Within rev-vdW-DF2, La2GeBr2 (P-3m1) (+1.12% shear strain between [1-100] and [11-20]) (remark: doubtful) is found to have a directionally averaged hole effective mass (harmonic mean) of 0.906 m0.
Within HSE06+D3(BJ), C4H9NO4Se (Pc) (at 1.5 GPa) (remark: doubtful) is found to have an average electron effective mass of 1.83 m0.
Within SOGGA, F6 Na2 Te1 (#162) (ordered, space group P-31m, 33% unlike pairs) (remark: doubtful: it includes the strain energy of another functional's geometry) is found to have a formation enthalpy of -2.0 eV atom⁻¹.
Within PBEsol, Bi2 Rh1 (#12) is found to have a min. optical phonon freq. at Γ (imag. as negative) of 58.83 cm⁻¹.
Within LDA, NiAs-type titanium(II) telluride (pressure: 3 GPa) is found to have a near-Fermi-level density of states (DOS, window half-width ≈ 0.2 eV) of 0.689 states/eV per atom and an average vF of 2.088 10⁵ m/s.
Within HSE06, Ca3 Mn1 Ni1 O6 (#167) (biaxial ε∥ = -2.4%, (11-20) plane) (remark: not the ground state) is found to have an optical absorption threshold at 10 per micron of 4.915 eV, a reflectance (589 nm) of 12.19 %, a real refractive index (589 nm) of 2.073, an imaginary part of the refractive index at 589 nm of 0.000, a real refractive index (193 nm) of 2.156 and an imaginary part of the refractive index at 193 nm of 0.820.
ordered Mg0.5Zn0.5Se0.25Te0.75 (#115) was studied in PBEsol, where its formation enthalpy equals -0.6 eV atom⁻¹.
Sc2MnCuC (P4/mmm) was studied in PBEsol (remark: not the ground state), where its min. optical phonon freq. at Γ (imag. as negative) equals 74.42 cm⁻¹.